Task: estimate the TASK result for an O vacancy with added N near the interface of amorphous SiO2 on amorphous InGaZnO4 (0.3 Å into the amorphous SiO2 from interface 1) (remark: one site in one model; a metastable level in HSE06; the defect moves or rebonds away from this site; a nearby site is lower; a lower state of another sort isn't counted; includes a wider rearrangement of the stack; an unsure charge correction; its depth differs with its charge; the same calculation in HSE06 missed its lab check).
Answer: E(+4/+3) − EV, with EV of amorphous InGaZnO4 0.44 eV